{"compound": "La3CuO6", "space_group": "Cmc21, No. 36", "method": "r2SCAN and HSE06", "strongest infrared line wavenumber [cm⁻¹]": 280, "intensity of the strongest infrared line [km/mol]": 1446, "ΣI_IR [km/mol]": 7776, "highest polar LO phonon frequency [cm⁻¹]": 595}
{"compound": "Zr3InN", "space_group": "Cmcm, No. 63", "method": "r2SCAN meta-GGA", "λ": 0.34, "proportion of the total e-ph coupling strength λ carried by the three lowest-lying branches [%]": 19, "SC transition temperature (Tc) [K]": 0.00, "anisotropic superconducting transition temperature [K]": 0.00, "renormalized Sommerfeld coefficient γ0(1 + λep) [mJ/(K² mol of formula units)]": 7.3, "total density of states at EF (spin up + spin down) [per eV per atom]": 0.46}
{"compound": "Ba3P4", "space_group": "Fdd2, No. 43", "method": "HSE06+SOC", "intrinsic S at 600 K [uV/K]": -284, "intrinsic S at 900 K [uV/K]": -308}
{"compound": "marcasite-type RuP2", "method": "HSE06+SOC", "intrinsic Seebeck coefficient along the a axis at 600 K [uV/K]": 128, "intrinsic Seebeck coefficient along the a axis at 900 K [uV/K]": 52, "intrinsic Sbb(600 K) [uV/K]": 725, "intrinsic Sbb(900 K) [uV/K]": 521, "intrinsic Seebeck coefficient along the c axis at 600 K [uV/K]": 196, "intrinsic Seebeck coefficient along the c axis at 900 K [uV/K]": 76}
{"compound": "SrYCuTe2Se", "space_group": "Cmcm, No. 63", "method": "r2SCAN+SOC", "remark": "The undoped crystal's own electrons and holes change the coefficient by 10 μV/K or more up to 10¹⁸ per cm³ at 900 K, and the second set's often at heavier doping and lower temperature too. Those values hang on the gap, and on giving electrons and holes the same relaxation time. r2SCAN usually makes a gap too narrow. HSE06 gives these bands a gap of 1.10 eV", "intrinsic S at 600 K [uV/K]": -61, "intrinsic S at 900 K [uV/K]": -69}
{"compound": "Cd2Si2AsP3", "space_group": "C2, No. 5", "system": "electrons", "method": "r2SCAN+SOC", "(PF/τ)_max (300 K, abs(S) ≥ 100 μV/K) [×10¹⁰ W/(m K² s)]": 3.0, "(PF/τ)_max (600 K, abs(S) ≥ 100 μV/K) [×10¹⁰ W/(m K² s)]": 23}
{"compound": "Cu4MnSi2S7", "space_group": "C2, No. 5", "system": "at a temperature of 600 K", "method": "r2SCAN meta-GGA", "phonon frequency at which cumulative κ_lat reaches 50% of the total [cm⁻¹]": 33, "phonon frequency at which cumulative κ_lat reaches 90% of the total [cm⁻¹]": 58}
{"compound": "RbMg(CO3)F", "space_group": "P-62m, No. 189", "method": "r2SCAN meta-GGA", "single-axis rms displacement u_rms (Rb, 0 K) [Å]": 0.050, "single-axis rms displacement u_rms (Mg, 0 K) [Å]": 0.051, "single-axis rms displacement u_rms (C, 0 K) [Å]": 0.053, "single-axis rms displacement u_rms (O, 0 K) [Å]": 0.073, "single-axis rms displacement u_rms (F, 0 K) [Å]": 0.069}
{"compound": "La2GeWO8", "space_group": "I-4, No. 82", "method": "r2SCAN meta-GGA", "remark": "signs depend on the cell's orientation", "Pockels coefficient r63 [pm/V]": -4.09, "Pockels coefficient r41 [pm/V]": -3.79, "Pockels coefficient r13 [pm/V]": -1.44, "Pockels coefficient r51 [pm/V]": -0.62}
{"compound": "CmCl3", "space_group": "P63/m", "method": "r2SCAN and HSE06", "strongest infrared line wavenumber [cm⁻¹]": 139, "intensity of the strongest infrared line [km/mol]": 362, "ΣI_IR [km/mol]": 676, "highest polar LO phonon frequency [cm⁻¹]": 231}
{"compound": "Y4C7", "space_group": "P21/c, No. 14", "system": "at a temperature of 300 K", "method": "r2SCAN meta-GGA", "κph ∥ a [W/m-K]": 8.2, "b-direction phonon thermal conductivity kph [W/m-K]": 3.0, "lattice thermal conductivity κl in the c direction [W/m-K]": 4.0}
{"compound": "CaCu5-type SrPt5", "method": "r2SCAN meta-GGA", "averaged Sr self-IFC [N/m]": 77, "averaged Pt self-IFC [N/m]": 183}
{"compound": "GaCr(BO3)2", "space_group": "R-3, No. 148", "system": "at a temperature of 300 K", "method": "r2SCAN+U", "κph ∥ a [W/m-K]": 25, "b-direction phonon thermal conductivity kph [W/m-K]": 25, "lattice thermal conductivity κl in the c direction [W/m-K]": 22}
{"compound": "RbNd2CuS4", "space_group": "Cmcm, No. 63", "method": "r2SCAN meta-GGA", "electron polaron coupling constant α": 1.79, "electron-polaron binding energy Eb [meV]": 58, "electron-polaron mass m_pol [m0]": 0.95, "dimensionless Fröhlich hole–phonon coupling constant": 2.29, "hole polaron stabilization energy [meV]": 75, "effective LO phonon energy ħω_LO [meV]": 32}
{"compound": "Ag2AsPS4", "space_group": "P1, No. 1", "method": "r2SCAN+rVV10", "largest phonon frequency in the Brillouin zone [cm⁻¹]": 499, "highest Γ-point LO phonon wavenumber [cm⁻¹]": 499, "average phonon frequency ⟨ω⟩ [cm⁻¹]": 199, "Debye temp. (from avg. phonon frequency) [K]": 382, "largest phonon band gap [cm⁻¹]": 51, "zero-point energy [meV/atom]": 37.0}
{"compound": "Sr2CoTiO6", "space_group": "Fm-3m", "method": "r2SCAN+U and HSE06", "ε(0)": 57.6}